Computed values

interstitial O near the interface of amorphous HfO2 on amorphous InGaZnO4, 6.1 Å into the amorphous InGaZnO4 from interface 1, bonded to 1 In + 1 O + 1 Zn at charge 0, bonded to 3 Ga + 1 In at charge -2 / TASK (remark: one site in one model; the glass itself may hold the carrier; the same calculation in HSE06 missed its lab check) / thermodynamic transition level ε(0/-2) relative to the valence band maximum of amorphous InGaZnO4: 0.76 eV
nitrogen–oxygen-vacancy complex in the vicinity of the Si(001)–Si4O5N2 interface, 0.3 Å into the amorphous Si4O5N2 from interface 1 / hybrid DFT (HSE06) (remark: one site in one model; this method missed its lab check) / Et − Ev (+1/0), Si: 0.01 eV / Et − Ev (0/-1), Si: 0.16 eV
thermal atomic layer deposition of MoSi2 on the Si-terminated (10-11) surface of hexagonal MoSi2 using Mo(C6H6)2 followed by SiH3N(CH3)2, doses: 10 Pa for 2 s then 100 Pa for 10 s, with 5 s purges / a mean-field microkinetic model on rev-vdW-DF2 (worse than guessing on published processes) (remark: this model missed its lab check; the model has no sink for the precursor's carbon, so any that stays limits growth; no growth of MoSi2, with solid Si3N4 favoured; that may be false, as this functional puts deposition too far uphill; the lack of growth may be false, as a ligand can't leave in the model) / net per-cycle Mo growth at 100 °C: 0.00 atoms/nm² / net per-cycle Si growth at 100 °C: 0.00 atoms/nm²
Si(100)-(2×1):H with H–Si–Si–H dimers, surface Si atom (bonded to 4 Si, and to Ni of the adsorbate; 1.1 Å below the adsorbate-free surface's top heavy atom) beside the adsorbed product of the step Si-H* + Ni(acac)2 → Si-Ni(acac)* + Hacac, coverage 0.85 per nm² / HSE06 ΔSCF on r²SCAN+rVV10 geometries (remark: its lab check passed, but had no case like this; the product may have lower forms) / Si 2p3/2 binding energy (referenced to the vacuum level of the adsorbate-free surface, calibrated to one measured line): 103.97 eV / Si 2p3/2 CLS relative to the substrate component: 0.06 eV
β-Si3N4(0001) with OH at 6.0 × 10¹⁴ cm⁻² and NH at 6.0 × 10¹⁴ cm⁻², ordered monolayer of the silanetriol C12H25F3O3Si (O-H* + R-Si(OH)3 → O-Si(OH)2R* + H2O, R = 12,12,12-trifluorododecyl), 4 molecules per nm², 2 per cell / r²SCAN+rVV10 on rev-vdW-DF2 geometries (remark: this kind of calculation missed its lab check; such changes were mostly too negative; the silanes aren't cross-linked) / ΔΦ (vacuum level shift, no band bending): 0.68 eV
amorphous-phase Ru54Mo36N10, melt-quenched, atoms at rest / r²SCAN + Kubo-Greenwood on PBEsol geometries (remark: this method missed its lab check on glasses; a learned potential made the glass) / ρ_res: 117 μΩ cm
Ta2N [P-3m1], substrate-free layer, 1.87 nm thick, parallel to the (01-11) plane, 24 atomic layers, both faces Ta-terminated and cut 0.18 Å above the next N layer / PBEsol + non-self-consistent spin-orbit coupling on rescaled r²SCAN geometries / N(EF): 0.559 states/(eV atom)
Co atom dissolved interstitially in amorphous Zr2Al2O7, mean over cells' lowest sites / DD-PBE0 on r²SCAN geometries (remark: not checked against measurements; a learned potential made the glass; charge or spin leaves the guest in some cells) / trap level Et − Ev (+/0): 4.96 eV
amorphous Ga-Zn oxide (Ga:Zn = 1:5), 12 O atoms (those within 4 Å of the defect) at an O vacancy (charge 0; the missing O was bonded to 4 Zn; nearest metals Zn at 1.5 Å, Zn at 1.8 Å, Zn at 1.9 Å, Zn at 2.5 Å and Zn at 3.3 Å) / DFT (r2SCAN) (remark: not checked against measurements; a learned potential made the glass) / mean O 1s binding energy shift in the initial-state approximation, relative to the same atoms without the defect: 0.11 eV
aqueous conversion of [Pb(C3H4N2)2(H2O)4]²⁺ (distorted pentagonal pyramidal, singlet, ligand bound by 2 ring N, protonated at ring N ×2) to [Pb(C3H4N2)2(H2O)2]²⁺ (seesaw, singlet, ligand bound by 2 ring N, protonated at ring N ×2), balanced by liquid water; ligand, in any protonation state: pyrazole / PBE0-D3(BJ)/SMD//B3LYP-D4 with no outer waters (remark: not checked against measurements) / ΔG° at 25 °C: -15.3 kJ/mol
otherwise Cl-terminated Ge(001)-(2×1), reaction Br* + H* → HBr(g) (recombinative desorption) at the two atoms of one dimer (Ge-Br and Sn-H), 2.56 nm² cell / HSE06-D3(BJ)//r²SCAN+rVV10 with a ωB97M-V cluster correction (remark: not checked against measurements) / ΔE_rxn (separated products): 1.79 eV / reaction energy to the adsorbed products, before desorption: 1.14 eV / E_des (product): 0.65 eV
layered hexagonal (held flat) AlN with B on 16.7% of the cation sites and Lu on 16.7% of the cation sites, stress-free, one quasi-random Al32B8Lu8N48 cell / DFT-LDA (remark: not checked against measurements) / unit-cell parameter a: 3.271 Å / lattice constant c: 4.470 Å